Computed values

Crystal	System	Method	Remark	Result
Si dangling bond (backed by three O) with As in place of the Si near the interface of SiO2 on Si0.5Ge0.5(001) strained to Si	3.2 Å into the amorphous SiO2 from interface 2	HISS	one site in one model; not checked against measurements	passivation reaction energy (negative if exothermic) exchanging atoms with grey As and Si (Fermi level at mid-gap of Si0.5Ge0.5) 1.97 eV
Si3N4/GaN(1-100) interface with a nearby nitrogen vacancy	1.6 Å into the GaN from interface 2, at a site bonded to 4 Ga	HISS	one site in one model; a metastable level in HSE06; the same calculation in HSE06 missed its lab check	trap energy E_T − E_V for the +2/+1 transition, with respect to the GaN valence band 1.11 eV
bare Ir(111) slab	surface Ir atom (bonded to 9 Ir, and to Ta of the adsorbate; 0.1 Å above the adsorbate-free surface's top heavy atom) beside intact adsorbed TaF5, coverage 0.98 per nm²	RPBE ΔSCF on r²SCAN+rVV10 geometries	its lab check passed, but had no case like this	Ir 4f7/2 binding energy (referenced to the Fermi level, calibrated to one measured line) 60.28 eV; Ir 4f7/2 CLS relative to the substrate component -0.53 eV
bromine-modified α-Al2O3(0001) (2.9 O/nm² of the bare surface replaced, each by 2 Br)	1.37 nm² cell	rev-vdW-DF2//r²SCAN+rVV10	a rebuilt layer, which a real surface needn't reach	vacuum level shift relative to the unmodified surface, referenced to the electrostatic potential deep in the slab 1.78 eV
single Cs atom on a suspended 1T-PtSe2 monolayer containing a single Pt vacancy	-	RPBE on r²SCAN+rVV10 geometries	not checked against measurements	E_a for penetration of the sheet from above, from the landing site 2.28 eV; out-of-plane diffusion barrier across the sheet from the bottom side, from the landing site 2.43 eV
α-cristobalite SiO2(101) surface with 4.9 single silanol groups per nm²	band of the symmetric Si-C stretch of CH3 bonded to Si (mixed with the symmetric Si-O stretch of O bonded to two Si; one mode per cell) at the reacting site before the step O-SiMe3* + SiCl4 → O-SiCl3* + SiMe3Cl (earlier: SiMe3(NMe2) binds at O-H and loses NMe2 as HNMe2), 1.6 nm² cell	rev-vdW-DF2	not checked against measurements; less sure, as it couples to atoms that were held	infrared intensity per cell for polarization perpendicular to the surface 4.5 km/mol
Mn_2 on clean TaC(100)	lowest flat-lying form	r²SCAN+rVV10	-	closest Mn···Mn contact within the cluster 2.68 Å; d_min to surface C 1.99 Å; Σq_Bader over the cluster atoms 0.61 e; net spin magnetization of the cluster by Hirshfeld partitioning 9.0 μ_B; binding energy of the cluster to the surface, relative to the free cluster in the same frozen geometry (positive if bound) 4.68 eV
a-Ga2O3	reaction Ga-O + HF → Ga-F + H-O of one molecule with one Ga-O bond, at one 1.79 Å bond picked for a low transition state, with the attacked Ga bonded to 4 O, and the leaving O to 2 Ga at an angle of 103° to the bond	r²SCAN+rVV10	not checked against measurements; a learned potential made the glass; the search is unsure in glasses with a metal	energy of the unreacted molecule adjacent to the bond vs. the isolated molecule and guest-free glass -0.84 eV